{"formula": "PbZnSn2Se4", "sg": "C2/m", "xc": "DFT-LDA", "cell volume per atom [Å³ per atom]": 24}
{"formula": "rock salt GaTe", "sg": "Fm-3m", "case": "biaxial ε_∥ = +0.75%, (001) plane", "xc": "optB88-vdW", "DOS near E_F (about ±0.2 eV) [states/eV per atom]": 0.451, "mean magnitude of the group velocity on the Fermi surface [10⁵ m/s]": 10.20, "strain energy [meV per atom]": 0.562, "average of the two in-plane principal stresses (tension taken as positive) [GPa]": 0.621}
{"formula": "Sr2SiGeO6", "sg": "P2_1", "xc": "r2SCAN meta-GGA", "ε(0)": 10}
{"formula": "LaCo2BGe", "sg": "I4mm", "xc": "DFT (PBEsol)", "E_f [eV per atom]": -0.5}